| compound | case | method | remark | smallest of the three pseudocubic lattice parameters [angstrom] | intermediate edge length of the pseudocubic cell [angstrom] | largest pseudocubic lattice parameter [angstrom] |
|---|---|---|---|---|---|---|
| N-substituted o-HfO2 (Pca2₁, polar) with N on 3.12% of anion sites and compensating vacancies on 1.56% of O sites | sharing the in-plane lattice of the polar phase's (111) film at +2% biaxial strain, in the orientation where its own energy is lowest, Hf32O61N2 computational cell | r2SCAN+rVV10 | not checked against measurements | 5.063 | 5.090 | 5.285 |